DFT results

LaThAl6 in P-6m2; DFT (r2SCAN); atomic volume 22 Å^3/atom
orthorhombic KCaI3 (potassium calcium iodide) in Cmcm, (130) slab; r²SCAN+rVV10; VBM depth below vacuum 5.9 eV
tetragonal intermetallic AcAl4 in I4/mmm; DFT (r2SCAN); net magnetic moment μ 0.0 Bohr magnetons per atom
HfO2: monoclinic HfO2 with 2 N added and 1 O removed, in charge state −2, structure bed711; DFT (r2SCAN); energy relative to the initial configuration -0.06 eV
tetragonal La2CdSe4 (lanthanum cadmium selenide) in I-42d; r²SCAN+rVV10; ΔHf -1.8 eV atom⁻¹
rhombohedral K4PbF6 (potassium lead fluoride) in R-3c, compare: mixture; LDA against the same mixture; LDA energy relative to the mixture of competing phases 63 meV per atom
LaThNi4 in P4/nmm; DFT (r2SCAN); net magnetic moment μ 0.0 Bohr magnetons per atom
NaLiSe in P63/mmc; r²SCAN+U ΔSCF, scaled to measurement; lowest Eu²⁺ 4f–5d absorption energy 2.61 eV; photon energy of the Eu²⁺ 5d–4f luminescence 2.38 eV